1. Rh7Sc3P4 (#12): r2SCAN meta-GGA elastic stiffness C11 314 GPa, elastic stiffness C12 144 GPa, elastic stiffness C13 139 GPa, elastic stiffness C22 280 GPa, elastic stiffness C23 151 GPa, elastic stiffness C33 288 GPa
2. CoTaTe4 (Pmn21): HSE06 hybrid DFT theoretical bandgap energy 0.0 eV
3. Ba2LaAl2P4 (C2/m): r2SCAN+rVV10 average Bader volume per Ba atom 28.4 Å3, average Bader volume per La atom 21.7 Å3, average Bader volume per Al atom 7.1 Å3, average Bader volume per P atom 34.2 Å3
4. Mn4SiO4(TeO3)Br2 (P21/m): r2SCAN+U+rVV10 number of 5s electrons per tellurium atom in filled states 1.4, tellurium 5s band centre (filled states only, valence band top at zero) -9.49 eV, number of 5p electrons per tellurium atom in filled states 2.0, tellurium 5p band centre (filled states only, valence band top at zero) -5.15 eV, number of 4p electrons per bromine atom in filled states 5.6, bromine 4p band centre (filled states only, valence band top at zero) -2.03 eV
5. ordered K0.625Na0.375Br (#166): r2SCAN+rVV10 average Bader volume per K atom 21.2 Å3, average Bader volume per Na atom 10.2 Å3, average Bader volume per Br atom 45.7 Å3
6. CrV3C (#12): r2SCAN meta-GGA number of 3d electrons per vanadium atom in filled states 3.9, occupied V 3d band centre relative to E_F -2.12 eV, number of 3d electrons per chromium atom in filled states 5.2, occupied Cr 3d band centre relative to E_F -1.79 eV, number of 2p electrons per carbon atom in filled states 3.3, occupied C 2p band centre relative to E_F -4.47 eV
7. TiZrC (#59): r2SCAN meta-GGA V/N 15 Å³ per atom
8. VZnFrP6O18 (#1): r2SCAN+U V_zz at the Fr nucleus 25.7 ×10²¹ V/m², η of the EFG at Fr 0.56, V_zz at the Zn nucleus -1.25 ×10²¹ V/m², η of the EFG at Zn 0.75, size of the Zn NMR quadrupolar coupling C_Q 3.68 MHz, highest ν_NQR(Zn) 1.01 MHz
9. CsHg4I (F-43m): r2SCAN shifted to the HSE06 gap with spin–orbit coupling long-wavelength refractive index 3.08, ε_∞ 9.49, refractive index n (λ = 589 nm) 4.14, photon energy at which the direct absorption coefficient reaches 1 μm⁻¹ 1.03 eV, theoretical optical absorption onset relative to E_g 0.43 eV, photon energy at which the direct absorption coefficient reaches 10 μm⁻¹ 1.91 eV
10. C8H9F8N4NiP (#129): r2SCAN+rVV10 magnetic moment 0.0 μ_B/atom
11. IrYF6 (#148): r2SCAN meta-GGA K/μ 1.04, P-wave velocity V_P 2.59 km s⁻¹, transverse sound velocity 1.68 km s⁻¹, average elastic wave velocity v_m 1.85 km s⁻¹, characteristic Debye temperature Θ 223 K, glass limit of κ_lat 0.55 W/(m K)
12. BaCr2S3 (Cmcm): r2SCAN meta-GGA largest on-site spin moment (sphere-integrated) 2.57 Bohr magnetons, energy of the most stable non-altermagnetic spin configuration with respect to the most stable altermagnetic one -71 meV per magnetic atom
13. Al2MgSi6O16 (#1): r2SCAN meta-GGA electron density-of-states effective mass 0.55 mₑ, electron effective density of states (Nc) at 300 K 1e+19 cm⁻³, energy distance from the lowest conduction band to the next 2.05 eV, hole effective mass 22 mₑ, DOS effective mass m*_DOS (holes) 16 mₑ, effective DOS N_v (T = 300 K) 1.6e+21 cm⁻³
14. ordered TiIBr0.5Cl0.5 (#31): r2SCAN+U+rVV10 shifted to the HSE06 gap RI at 589 nm (along a) 2.16, refractive index at 589 nm for light polarized along b 2.18, refractive index n_c at 589 nm 2.04
15. NiRh (C2): r2SCAN meta-GGA first-neighbor distance r(Ni–Rh) 2.54 Å
16. V3ZnO8 (#11): r2SCAN+U mean-field ordering temperature 31 K, Θ_CW 31 K, bandwidth of spin-wave excitations 28 meV
17. Rh5FeTi2 (#55): r2SCAN meta-GGA average Bader volume per Ti atom 8.9 Å3, average Bader volume per Fe atom 10.6 Å3, average Bader volume per Rh atom 16.6 Å3
18. Ti4CBi2 (#139): r2SCAN meta-GGA (remark: metallic, and in good metals electrons carry most of the heat) K/μ 2.10, P-wave velocity V_P 4.18 km s⁻¹, transverse sound velocity 2.25 km s⁻¹, average elastic wave velocity v_m 2.52 km s⁻¹, characteristic Debye temperature Θ 282 K, glass limit of κ_lat 0.69 W/(m K)
19. Mn2Ga2Ge (C2/m): r2SCAN meta-GGA elastic stiffness C46 -7.8 GPa
20. Ti2Ba3O7 (#42): r2SCAN meta-GGA G 52.6 GPa, Young's modulus of elasticity 134 GPa, Poisson ratio 0.28, crystal density 5.95 g/cm^3, bulk modulus −V(∂P/∂V) 99.5 GPa, Ranganathan–Ostoja-Starzewski anisotropy index 0.92
21. BaCu2 (P6/mmm): r2SCAN meta-GGA number of 5p electrons per barium atom in filled states 6.0, occupied Ba 5p band centre relative to E_F -13.92 eV, number of 3d electrons per copper atom in filled states 9.9, occupied Cu 3d band centre relative to E_F -2.94 eV
22. Cs2NaTl3Cl6 (C2/m): r2SCAN+rVV10 electron effective mass m* 0.56 mₑ
23. CoMnGe (#189): r2SCAN meta-GGA G 59.7 GPa, Young's modulus of elasticity 157 GPa, Poisson ratio 0.32, crystal density 7.86 g/cm^3, bulk modulus −V(∂P/∂V) 141 GPa, Ranganathan–Ostoja-Starzewski anisotropy index 1.1
24. CuPdTiHf (#99): r2SCAN meta-GGA Fermi-level density of states 0.53 per eV per atom